We ran rev-vdW-DF2 on the CH₃C(C)CH₂/Ir(111) adsorption system and found that its nearest-neighbour C_ads–Ir_surf distance is 1.99 Å, its largest C-C bond length inside the adsorbate is 1.51 Å and its length of the C–H bond in the adsorbed state is 1.10 Å.